octafluorocyclobutane adsorbed on bare Mo(110), molecular adsorption, coverage 0.89 nm⁻² by r2SCAN+rVV10 => d_min(F_ads···Mo_surf), nonbonded 3.12 Å, maximum change in C–F bond length upon adsorption 0.013 Å
gas-phase dissociative ionization e⁻ + NMe3 → CH2NMe2 + H⁺ + 2 e⁻, parent molecule: trimethylamine by B2GP-PLYP-D3(BJ)//ωB97X-D3(BJ) (remark: this method's mean absolute error is over its lab check's limit) => 0 K thermochemical limit for the reaction 17.37 eV
Mo(N(CH3)2)4 adsorbed on Si-terminated hexagonal MoSi2(10-11) by optB88-vdW//rev-vdW-DF2 (remark: the same calculation in rev-vdW-DF2 missed its lab check) => adsorption energy ΔE_ads (exothermic negative) -2.49 eV, ΔE_form (ref. Mo(s), CH4(g), NH3(g), H2(g)) 6.34 eV
amorphous InGaZnO4 of low density (5.53 g/cm³), Zn atom (bonded to 4 O at 1.92 to 1.99 Å) (the higher in coupling of 2 such), defect-free, quenched sample 6 by HSE06 on r2SCAN geometries (remark: such values missed their lab check; a learned potential made the glass) => ⁶⁷Zn quadrupolar coupling constant C_Q -8.2 MHz
Cl_i defect in amorphous In-Ga-Zn oxide, cation ratio In:Ga:Zn = 1:4:1, at a site where it rests at charge -1 as a chloride ion, with Cl bonded to In at 2.53 Å, In at 2.56 Å, Ga at 2.66 Å, Fermi level at the conduction band minimum, against ½Cl2 by HISS (remark: a learned potential made the glass; not checked against measurements; one site in one model) => formation energy in charge state -1 -1.31 eV
pair of neutral Au and Tl atoms in vacuum, lowest-lying state found, unrestricted orbitals by scalar-relativistic Hartree-Fock (remark: unlike r2SCAN's) => excess of α over β electrons at an interatomic distance of 0.5 Å 2, excess of α over β electrons at an interatomic distance of 1.6 Å 2
an extra Si atom in amorphous TiN, relaxed from the largest voids, mean over sites by r²SCAN (remark: a learned potential made the glass) => net Bader charge on Si in the relaxed resting position 1.40 e, volume assigned to silicon at rest by Bader partitioning of the charge density 10.7 Å3, μ(Si) at the equilibrium site 0.0 Bohr magnetons, nearest-neighbor distance of Si in the relaxed structure 1.78 Å
wurtzite AlN (space group P63mc), Se on N's site, charge -1, no free-carrier scattering, 1e20 defects/cm³ by PBEsol (partly with r2SCAN force constants) + T-matrix and Boltzmann transport (remark: the same calculation in r2SCAN missed its lab check on dopants that give free carriers) => average defect scattering rate of 2 THz phonons from mass contrast alone 0.96 ns⁻¹, average defect scattering rate of 3 THz phonons from mass contrast alone 6.9 ns⁻¹, average defect scattering rate of 4 THz phonons from mass contrast alone 40 ns⁻¹, average defect scattering rate of 6 THz phonons from mass contrast alone 160 ns⁻¹, average defect scattering rate of 8 THz phonons from mass contrast alone 61 ns⁻¹, average defect scattering rate of 12 THz phonons from mass contrast alone 100 ns⁻¹
H_i defect in amorphous In-Ga-Zn oxide, cation ratio In:Ga:Zn = 2:3:1, S7 (174-atom structural model) by r2SCAN + transition-state theory (remark: a learned potential made the glass; the activation energy is too high, to judge by measurements) => activation energy for defect diffusion (charge +1, 100–400 °C) 1.26 eV, log10 of the diffusion prefactor in cm²/s (charge +1, 100 to 400 °C) -1.3
clean monoclinic HfO2(-111), reaction MoCl5 → MoCl4* + Cl* (dissociative adsorption), 1.31 nm² slab cell by transition-state theory on rev-vdW-DF2//r2SCAN+rVV10 (remark: r2SCAN+rVV10 missed its lab check on barriers) => log10 of the rate coefficient in s⁻¹ for crossing the barrier out of the adsorbed state at 100 °C 8.1, log10 of the rate coefficient in s⁻¹ for crossing the barrier out of the adsorbed state at 200 °C 9.0, log10 of the rate coefficient in s⁻¹ for crossing the barrier out of the adsorbed state at 300 °C 9.6, log10 of the rate coefficient in s⁻¹ for crossing the barrier out of the adsorbed state at 400 °C 10.0
SiOCH model surface of methylated a-SiO2 (2.8 Si-CH3/nm², 1.4 OH/nm²), reaction O-H* + Ru(acac)3 → O-Ru(acac)2* + Hacac (Ru(acac)3 = tris(acetylacetonato)ruthenium) at a full inhibitor layer of bis(dimethylamino)dimethylsilane (bound by SiMe2(NMe2)2 + H* → SiC4H12N* + C2H7N; 0.7 per nm²), A = 1.45 nm², P = 10 Pa by transition-state theory on rev-vdW-DF2//r2SCAN+rVV10 (remark: not checked against measurements; one patch of a glass that a learned potential made; the slab may have a lower form; with estimated vibrations) => log10 of the back-reaction rate constant in s⁻¹ at 250 °C 8.3, log10 γ (γ = reaction probability per collision) at 250 °C -24.9
4H-SiC (space group P63mc), S on C's site, 4H polytype, hexagonal (h) C site, neutral, 1e20 defects/cm³, averaged over directions by HSE06 (partly with r2SCAN force constants) + T-matrix and Boltzmann transport (remark: the same calculation in r2SCAN missed its lab check; from a small supercell, whose images affect the defect strongly) => phonon thermal conductivity degradation (T = 300 K) 45 %, defect contribution to the thermal resistivity at room temperature 1.7 m K/kW